{"formula": "Rb2Ag2Ni(CN)4", "sg": "C2/m, monoclinic", "xc": "r2SCAN", "magnetization M [μ_B/atom]": 0.00}
{"formula": "MnO(OH)", "sg": "C2/m", "xc": "r2SCAN", "magnetization M [μ_B/atom]": 0.00}
{"formula": "BaSr4S5", "sg": "Immm, orthorhombic", "xc": "r2SCANh", "magnetization M [μ_B/atom]": 0.00}
{"formula": "BOF", "sg": "Cmc2_1, orthorhombic", "xc": "r2SCAN+rVV10", "magnetization M [μ_B/atom]": 0.00}
{"formula": "Cr3WO6", "sg": "R3", "xc": "HSE06", "magnetization M [μ_B/atom]": 0.00}
{"formula": "NaBTeO5", "sg": "P-1, triclinic", "xc": "r2SCAN", "magnetization M [μ_B/atom]": 0.00}
{"formula": "Mn2ReO6", "sg": "P4_2/mnm, tetragonal", "xc": "r2SCAN+rVV10", "remark": "the magnetic order is undecided", "magnetization M [μ_B/atom]": 1.00}
{"formula": "GdIrP", "sg": "I4_1md, tetragonal", "xc": "r2SCAN", "magnetization M [μ_B/atom]": 2.37}
{"formula": "O3-KCrO2", "xc": "r2SCAN+rVV10", "magnetization M [μ_B/atom]": 0.00}
{"formula": "KNa2N", "sg": "Fm-3m, cubic", "xc": "r2SCAN", "magnetization M [μ_B/atom]": 0.00}
{"formula": "Au2HfCl4F2", "sg": "Fmmm, orthorhombic", "xc": "r2SCAN", "magnetization M [μ_B/atom]": 0.00}
{"formula": "KErTe2", "sg": "R-3m", "xc": "r2SCAN+rVV10", "remark": "4f moments left out", "magnetization M [μ_B/atom]": 0.00}
{"formula": "EuMnB4", "sg": "Cmmm, orthorhombic", "xc": "r2SCAN", "remark": "the magnetic order is undecided", "magnetization M [μ_B/atom]": 1.16}
{"formula": "Na6FeCl8", "sg": "Fm-3m", "xc": "r2SCAN+U", "remark": "the magnetic order is undecided", "magnetization M [μ_B/atom]": 0.00}
{"formula": "ReSbO6", "sg": "R-3", "xc": "r2SCAN", "magnetization M [μ_B/atom]": 0.00}
{"formula": "CeNi5Sn3", "sg": "Cmcm, orthorhombic", "xc": "r2SCAN", "magnetization M [μ_B/atom]": 0.00}
{"formula": "Mn3Co6Sn2As", "sg": "P-3m1", "xc": "r2SCAN", "magnetization M [μ_B/atom]": 1.34}
{"formula": "Sr4Mn3O8Cl2", "sg": "I4/mmm, tetragonal", "xc": "r2SCAN", "magnetization M [μ_B/atom]": 0.00}
{"formula": "SrLu2O4", "sg": "Fd-3m, cubic", "xc": "HSE06", "magnetization M [μ_B/atom]": 0.00}
{"formula": "Li2MnBr6", "sg": "R-3", "xc": "r2SCAN+rVV10", "magnetization M [μ_B/atom]": 0.33}
{"formula": "Ag4TiTe4", "sg": "I-42m", "xc": "r2SCAN+rVV10", "magnetization M [μ_B/atom]": 0.00}
{"formula": "RePN3", "sg": "C2/c, monoclinic", "xc": "r2SCAN", "magnetization M [μ_B/atom]": 0.00}
{"formula": "Ag2MnCl4", "sg": "P-42m", "xc": "r2SCAN+U+rVV10", "magnetization M [μ_B/atom]": 0.00}
{"formula": "Cu2IrO3", "sg": "C2/m, monoclinic", "xc": "r2SCAN", "magnetization M [μ_B/atom]": 0.17}
{"formula": "CaRuSi", "sg": "P4/nmm, tetragonal", "xc": "r2SCAN+rVV10", "magnetization M [μ_B/atom]": 0.00}
{"formula": "gamma-Sr2GeSe4", "xc": "HSEsol", "magnetization M [μ_B/atom]": 0.00}
{"formula": "NaGa4", "sg": "I4/mmm, tetragonal", "xc": "HSE06", "magnetization M [μ_B/atom]": 0.00}
{"formula": "Ba2CoO3", "sg": "C2/m", "xc": "r2SCAN+U", "magnetization M [μ_B/atom]": 0.00}
{"formula": "Ni9H", "sg": "I4/mmm, tetragonal", "xc": "r2SCAN", "remark": "the magnetic order is undecided", "magnetization M [μ_B/atom]": 0.61}
{"formula": "RbPdAuCl4", "sg": "C2/m, monoclinic", "xc": "r2SCAN", "magnetization M [μ_B/atom]": 0.00}
{"formula": "Sr2ZrSnO6", "sg": "P2_1/c, monoclinic", "xc": "r2SCAN", "magnetization M [μ_B/atom]": 0.00}
{"formula": "Na5Au(CO3)3", "sg": "P-1, triclinic", "xc": "r2SCAN", "magnetization M [μ_B/atom]": 0.00}